DFT results

r2SCAN meta-GGA run on CuInSnS4 [I-4, No. 82] finished: K_0 = 38 GPa
r2SCAN+rVV10 run on LiBa3Sn3 [C2/m, No. 12] finished: K_0 = 30 GPa
r2SCAN+rVV10 run on RbLiHPO3 [C2, No. 5] finished: K_0 = 36 GPa
r2SCAN+rVV10 run on Zn2VN3 [Cmc2_1, No. 36] finished: K_0 = 175 GPa